HSE gives Ni at the Au position (site 5 of 6) in triclinic LaAu10Ag2 (P-1) (1/20 substitution) a density of states within about 0.4 eV of the Fermi level of 0.261 states/eV per atom.
GGA-PBEsol predicts that monoclinic Li2SnS3 (Cc) has a hole mass (harmonic mean over directions) of 0.726 m_e.
r²SCAN gives TiTe (P-6m2) a lattice constant a of 3.675 Å, a lattice constant c of 3.633 Å, a density of 6.857 g/cm³, a mean distance to the nearest neighbour of 2.793 Å and a mean distance from Ti to its 6 nearest neighbours of 2.793 Å.
HISS predicts that the (100) surface of TiVO4 (Pmma) (7.6 Å film) has a net magnetic moment of 0.2 μB per atom.
HSE gives rhombohedral NaTbS2 (R-3m) (remark: doubtful) a calculated widest gap near the Fermi level of 3.000 eV.
SevenNet-l3i5 (machine-learned potential) gives a neutral Sc-site vacancy (site 2 of 2) in monoclinic MgSc2HfN4 (P2/m) (32-atom host supercell, chemical potentials taken from the elemental phases) a formation energy of 8.3 eV.
GGA-PBEsol predicts that Cd at the Mg position (site 2 of 6) in orthorhombic Mg4YCu (Cmmm) (1/32 substitution) has a density of states within about 0.4 eV of the Fermi level of 0.532 states/eV per atom.
LDA predicts that a neutral In-site vacancy (site 2 of 6) in monoclinic In6SSe8 (Cm) (45-atom host supercell, chemical potentials taken from the elemental phases) (remark: doubtful: it includes the strain energy of another functional's geometry) has a formation energy of 3.3 eV.
LDA gives a two-dimensional crystal of orthorhombic Fe2NiTe2 (Ibam) (1L) a net magnetic moment of 1.1 μB per atom.
LDA predicts that a two-dimensional crystal of rhombohedral ScSiSe3 (R-3) (2 layers thick) has a mean electron effective mass of 0.66 electron masses.
HISS gives a (11-20)-oriented slab of Pt2ZnGe2 (ca. 9 Å thick, in the ordered crystal's own setting, outermost Pt sites occupied by Pd) a work function of 4.6 eV.
GGA-PBEsol gives the (001) surface plane of monoclinic CoCrP2 (P21/m) (d_slab = 11.6 Å) a work function of 5.2 eV.
HSE12s predicts that a neutral Au-on-Pd antisite in rhombohedral Ca4Pd2Au (R-3m) (periodic cell with 28 atoms) has a density of states within about 0.4 eV of the Fermi level of 0.424 states/eV per atom.
HSE predicts that a neutral Sn-on-S antisite (site 7 of 8) in trigonal HfSn2PtS8 (P3m1) (36-atom host supercell, chemical potentials taken from the elemental phases) (remark: doubtful: it includes the strain energy of another functional's geometry) has a formation energy of 2.1 eV.
LDA gives the (110) surface plane of tetragonal Au5Ag4Al (P4/mmm) (d_slab = 6.2 Å) a work function of 4.7 eV.
r²SCAN gives tetragonal MnSe (P4/nmm) a largest spin moment on one atom of 4.215 μB.